| crystal | space group | case | measured | functional | remark | E$_{form}$ [eV per atom] |
|---|---|---|---|---|---|---|
| orthorhombic CoMnP | Pnma | - | - | r2SCAN | doubtful: it includes the strain energy of another functional's geometry | -0.6 |
| pyrite IrO$_{2}$ | - | - | IrO2 (P42/mnm): formation enthalpy = -242 kJ/mol, or -0.837 eV/atom | LDA | doubtful: it includes the strain energy of another functional's geometry | -1.1 |
| monoclinic CoHf$_{6}$Ni$_{3}$Si$_{6}$ | Cm | - | - | LDA | doubtful: it includes the strain energy of another functional's geometry | -0.9 |
| monoclinic NbS$_{2}$Te$_{2}$W | Cm | - | - | PET-OMAD-S (machine-learned potential) | doubtful: it includes the strain energy of another functional's geometry | -0.6 |
| monoclinic ordered MoS$_{1.5}$Te$_{0.5}$ | P2$_{1}$/m | isolated sheet, 1-layer | - | PET-MAD-S 1.6+D3(BJ) (machine-learned potential) | - | -0.8 |
| Ca2CdGe | Fmmm | - | - | PET-OMAD-S (machine-learned potential) | - | -0.5 |
| PdTeSe | P21/c | - | - | PBE | - | -0.2 |
| monoclinic ordered Sn$_{0.5}$Ge$_{0.5}$Se$_{0.5}$Te$_{0.5}$ | Pm | isolated sheet, 1-layer | - | PET-OMat-S (machine-learned potential) | doubtful: it includes the strain energy of another functional's geometry | -0.2 |
| Li2Sb2Se3S | Pm | - | - | PW91 | - | -0.7 |
| InAlO3 | R3c | - | - | vdW-DF-cx | doubtful: it includes the strain energy of another functional's geometry | -2.4 |
| orthorhombic ordered WGe$_{0.5}$Si$_{1.5}$ | Aem2 | - | - | PBEsol | doubtful: it includes the strain energy of another functional's geometry | -0.3 |
| wurtz-stannite CdGeLi$_{2}$O$_{4}$ | - | - | - | PBE | doubtful: it includes the strain energy of another functional's geometry | -1.7 |